First-principles data

crystal & space group & experiment & theory & result \\
\hline
rock salt YN & - & - & HSE06 hybrid DFT & electronic contribution to the dielectric constant 7.99; refractive index 2.83; double refraction 0.000; below-bandgap Fresnel reflectance 0.228; electronic contribution to the polarizability 4.90 Å³ per formula unit \\
LaAlTeO$_{6}$ & P$\bar{3}$1c & - & HSE06 hybrid DFT & electronic contribution to the dielectric constant 3.38; refractive index 1.84; double refraction 0.024; below-bandgap Fresnel reflectance 0.087; electronic contribution to the polarizability 12.3 Å³ per formula unit \\
RbSc(SO4)2 & P-3m1 & RbSc(SO4)2 (phase not stated): refractive index = 1.553 (single crystal, at 589 nm, greatest principal value) & HSE06 hybrid DFT & electronic contribution to the dielectric constant 2.38; refractive index 1.54; double refraction 0.032; below-bandgap Fresnel reflectance 0.046; electronic contribution to the polarizability 14.4 Å³ per formula unit \\
CoTi$_{2}$O$_{2}$(PO$_{4}$)$_{2}$ & P2$_{1}$/c & - & HSE06 hybrid DFT & electronic contribution to the dielectric constant 3.66; refractive index 1.91; double refraction 0.161; below-bandgap Fresnel reflectance 0.098; electronic contribution to the polarizability 19.5 Å³ per formula unit \\
Cs2GeS4 & C2/m & - & HSE06 hybrid DFT & electronic contribution to the dielectric constant 3.58; refractive index 1.89; double refraction 0.163; below-bandgap Fresnel reflectance 0.095; electronic contribution to the polarizability 24.5 Å³ per formula unit \\
Hf(AsO$_{4}$)F & C2/m & - & HSE06 hybrid DFT & electronic contribution to the dielectric constant 3.19; refractive index 1.78; double refraction 0.052; below-bandgap Fresnel reflectance 0.079; electronic contribution to the polarizability 9.01 Å³ per formula unit \\
graţianite (Bi$_{2}$MnS$_{4}$) & - & - & HSE06 hybrid DFT & electronic contribution to the dielectric constant 9.26; refractive index 3.04; double refraction 0.368; below-bandgap Fresnel reflectance 0.255; electronic contribution to the polarizability 29.4 Å³ per formula unit \\
CuAuGa2O4 & P-6m2 & - & r2SCAN meta-GGA & electronic contribution to the dielectric constant 6.48; ionic dielectric constant 4.45; refractive index 2.54; double refraction 0.420; below-bandgap Fresnel reflectance 0.190; electronic contribution to the polarizability 14.1 Å³ per formula unit \\
Bi$_{3}$SbSe$_{6}$ & P2$_{1}$/m & - & HSE06 hybrid DFT & electronic contribution to the dielectric constant 13.8; refractive index 3.72; double refraction 0.681; below-bandgap Fresnel reflectance 0.332; electronic contribution to the polarizability 56.6 Å³ per formula unit \\
Ge2ON2 & Cmc21 & Ge2ON2 (phase not stated): refractive index = 1.8 (film, GeO2 layer nitrided by long ammonia anneal) & HSE06 hybrid DFT & electronic contribution to the dielectric constant 3.66; refractive index 1.91; double refraction 0.112; below-bandgap Fresnel reflectance 0.098; electronic contribution to the polarizability 7.74 Å³ per formula unit \\
VO(SeO$_{3}$) & P2$_{1}$/c & - & HSE06 hybrid DFT & electronic contribution to the dielectric constant 3.90; refractive index 1.97; double refraction 0.176; below-bandgap Fresnel reflectance 0.107; electronic contribution to the polarizability 9.08 Å³ per formula unit \\
CaY$_{2}$Ge$_{4}$O$_{12}$ & Cmme & - & HSE06 hybrid DFT & electronic contribution to the dielectric constant 3.15; refractive index 1.78; double refraction 0.012; below-bandgap Fresnel reflectance 0.078; electronic contribution to the polarizability 25.4 Å³ per formula unit \\
alpha-PbO & P4/nmm & refractive index = 2.61 (litharge), size of the birefringence = 0.13 (litharge, at 671 nm, ordinary minus extraordinary index, Li light) & r²SCAN and r²SCAN+rVV10 & electronic contribution to the dielectric constant 6.03; ionic dielectric constant 9.74; refractive index 2.46; double refraction 0.112; below-bandgap Fresnel reflectance 0.178; electronic contribution to the polarizability 5.93 Å³ per formula unit \\
AuAl$_{5}$Te$_{8}$ & P$\bar{4}$2m & - & HSE06 hybrid DFT & electronic contribution to the dielectric constant 7.74; refractive index 2.78; double refraction 0.049; below-bandgap Fresnel reflectance 0.222; electronic contribution to the polarizability 71.1 Å³ per formula unit \\
Cu$_{2}$CdSiSe$_{3}$S & Cm & - & HSE06 hybrid DFT & electronic contribution to the dielectric constant 6.89; refractive index 2.63; double refraction 0.050; below-bandgap Fresnel reflectance 0.201; electronic contribution to the polarizability 27.2 Å³ per formula unit \\
RbY(SeO3)Cl2 & P-1 & - & HSE06 hybrid DFT & electronic contribution to the dielectric constant 2.58; refractive index 1.61; double refraction 0.083; below-bandgap Fresnel reflectance 0.054; electronic contribution to the polarizability 16.0 Å³ per formula unit \\